| compound | functional | electron effective mass m* [m_e] |
|---|---|---|
| moschelite (mercurous iodide) | LAK | 0.21 |